Calculated properties

Crystal & Symmetry & System & Theory & Theoretical smallest direct gap [eV] \\
\hline
Ga3N2P & No. 156 & (11-20) surface, 10.2 Å thick layer & PBEsol & 0.232 \\